First-principles data

Co3NiSi8 (Cmmm), +1% biaxial strain in the (010) plane
functional: PBE
near-Fermi-level density of states (DOS, window half-width ≈ 0.4 eV): 0.274 states/eV per atom
strain energy: 1.618 meV per atom
avg. in-plane stress (+ = tension): 1.998 GPa

LuTaO₄ (lutetium orthotantalate) (#36), at 10 GPa
functional: WC
calculated E_gap: 3.42 eV

WTi (#65)
functional: PET-OMAD-S (machine-learned potential)
average volume per atom: 15.6 Å³/atom

InScSe₃, isolated sheet
functional: HSE06
calculated E_gap: 0.73 eV